Ni₂CuZn (space group #225) (constrained to the Ni₂CuSn lattice) was studied in DFT-PBEsol, where its density of states within about 0.2 eV of the Fermi energy equals 0.369 states/eV per atom, its mean Fermi velocity ⟨vF⟩ equals 4.883 10⁵ m/s and its highest spin magnetic moment among all atomic sites equals 0.000 Bohr magnetons.